First-principles data

cesium indium gallium fluoride Cs2InGaF6 (R3, no. 146), (2-1-13) face by r2SCAN+rVV10 → E_surf 0.4 J m⁻²
yttrium rhodium selenide Y2RhSe (R-3m, no. 166), (10-17) face by r²SCAN → E_surf 0.9 J m⁻²
CaIr2Be2 (I4/mmm), (001) surface by r²SCAN → E_surf 1.6 J m⁻²
Co-Sn compound Co3Sn4 (C2/m, no. 12), (001) face by r²SCAN → E_surf 1.1 J m⁻²
Cr-Ga compound CrGa4 (Im-3m, no. 229), (310) face, non-spin-polarized by r²SCAN → E_surf 1.7 J m⁻²
yttrium gallium antimonide Y7Ga16Sb (Cm, no. 8), (111) face, differently terminated by r²SCAN → E_surf 1.0 J m⁻²
vanadium boride V5B6 (Cmmm, no. 65), (151) face by r²SCAN → E_surf 3.5 J m⁻²
Ni-Pt compound NiPt7 (P-43m, no. 215), (100) face by r²SCAN → E_surf 2.0 J m⁻²
aluminum sulfide Al2S3 (R-3c, no. 167), (0001) face by r²SCAN → E_surf 0.3 J m⁻²
Ca-Cu-Ga compound Ca2Cu2Ga (Immm, no. 71), (310) face by GGA-PBEsol → E_surf 0.9 J m⁻²
Mg-Be-Ga compound MgBeGa (Pnma, no. 62), (201) face by r²SCAN → E_surf 1.0 J m⁻²
Sr6P3N (R-3, no. 148), (21-31) face by r2SCAN+rVV10 → E_surf 0.7 J m⁻²
Ag15CuTa15NbO48 (P1), (110) surface by r²SCAN → E_surf 1.1 J m⁻²
Ta3VP4 (Pmm2), (001) surface by GGA-PBEsol → E_surf 2.3 J m⁻²
Hf-Ni-Zn compound HfNi2Zn3 (P6/mmm, no. 191), (21-31) face, non-spin-polarized by r²SCAN → E_surf 1.8 J m⁻²
LiNiGe (P63/mmc), (0001) surface, no spin by r²SCAN → E_surf 0.7 J m⁻²
sodium mercury telluride Na16Hg3Te8 (R-3m, no. 166), (0001) face by r²SCAN → E_surf 0.2 J m⁻²
PdAu6Tl (I4/mmm), (114) surface by r²SCAN → E_surf 0.8 J m⁻²
Pb2Si2O7 (C2), (11-1) surface by r²SCAN (remark: may be polar) → E_surf 0.9 J m⁻²
Ti2Se3S (R-3m, no. 166), (01-15) face by r²SCAN → E_surf 0.5 J m⁻²
molybdenum nitride Mo5N6 (P63/mcm, no. 193), (11-20) face by r²SCAN → E_surf 2.2 J m⁻²
Cd2ZnBeS4 (I-4), (001) surface by r2SCAN+rVV10 → E_surf 0.9 J m⁻²
BiMg8RhSn14O40 (Pm, no. 6), (010) face by r²SCAN → E_surf 1.0 J m⁻²
Li2PdAl (F-43m), (331) surface by r²SCAN → E_surf 1.0 J m⁻²